## antifluorite dipotassium selenide (space group Fm3̄m, #225)
vdW-DF3-opt2 results
theoretical direct gap Eg^dir: 2.13 eV

## 3R-copper(I) ferrite
PBE results
theoretical direct gap Eg^dir: 0.30 eV